[GGA-PBE] cubic ScHfFe4 (F-43m, no. 216), biaxially strained by +3% in the (110) plane: magnetic moment = 1.03 μB/atom
[GGA-PBEsol] hexagonal Laves phase NbFe2 (remark: doubtful): magnetic moment = 0.14 μB/atom
[GGA-PBE] CoPd (R-3m): magnetic moment = 1.10 μB/atom [measured: CoPd (phase not stated): saturation moment per atom = 1.16 μB]
[r²SCAN] Heusler FeCo2Ge (Fm-3m): magnetic moment = 1.50 μB/atom [measured: saturation moment per atom = 1.39 μB (at 4.2 or 5 K)]